Computed values

* NiPtO3 (nickel platinum oxide) in R-3, (11-20) surface plane, 7.7 Å thick film: DFT-PBEsol (remark: not the ground state) surface energy per unit area 1.36 J m⁻²
* SrMoO4 in Cmcm, (100) surface, 11.4 Å film: vdW-DF-cx (remark: doubtful: it includes the strain energy of another functional's geometry) surface energy per unit area 0.37 J m⁻²
* Pb2Sn4S3Se3 in P-3m1, (10-10) surface, 3.6 Å film: DFT-PBEsol surface energy per unit area 0.45 J m⁻²
* PdAuSn6Sb2 in C2, (100) surface, 5.8 Å film: DFT-HSE06 (remark: doubtful: it includes the strain energy of another functional's geometry) surface energy per unit area 0.34 J m⁻²
* Pd5Cu4 intermetallic in I4/mmm, (110) surface plane, 17.0 Å thick film: MEAM (force field) surface energy per unit area 1.62 J m⁻²
* BaPtIn3 intermetallic in P4/nmm, (100) surface plane, 7.2 Å thick film: DFT-HSE06 (remark: doubtful: it includes the strain energy of another functional's geometry) surface energy per unit area 0.72 J m⁻²
* Rh3In in Pmmn, (100) surface, 9.0 Å film: DFT-PBEsol surface energy per unit area 1.70 J m⁻²
* ordered Hf2In0.5Ga0.5N in P-6m2, (11-20) surface plane, 8.0 Å thick film: PET-MAD-S 1.6 (machine-learned potential) surface energy per unit area 1.98 J m⁻²
* ordered TiIn0.8Ga0.2 in P4/mmm, (110) surface plane, 8.3 Å thick film: vdW-DF3-opt2 (remark: doubtful: it includes the strain energy of another functional's geometry) surface energy per unit area 1.47 J m⁻²
* Rb2Se5 (rubidium selenide) in C2/m, (010) surface plane, 12.7 Å thick film: DFT-PBEsol surface energy per unit area 0.27 J m⁻²
* Nb2W2Mo3 intermetallic in C2/m, (100) surface plane, 14.9 Å thick film: DFT-r2SCAN surface energy per unit area 3.29 J m⁻²
* MoRh2Co intermetallic in I4/mmm, (100) surface plane, 7.5 Å thick film: DFT (LDA) (remark: doubtful: it includes the strain energy of another functional's geometry) surface energy per unit area 3.40 J m⁻²
* Fe2CoNi2 intermetallic in R-3m, (10-11) surface plane, 8.5 Å thick film: MEAM (force field) surface energy per unit area 2.18 J m⁻²
* ZrMo4 intermetallic in I4/m, (100) surface plane, 14.3 Å thick film: DFT-HSE06 (remark: doubtful: it includes the strain energy of another functional's geometry) surface energy per unit area 2.76 J m⁻²
* PdAgZnIn intermetallic in F-43m, (110) surface plane, 4.5 Å thick film: DFT-PBEsol surface energy per unit area 0.91 J m⁻²
* CdZn2Se2Te in P3m1, (11-20) surface plane, 6.3 Å thick film: r2SCAN+rVV10 surface energy per unit area 0.47 J m⁻²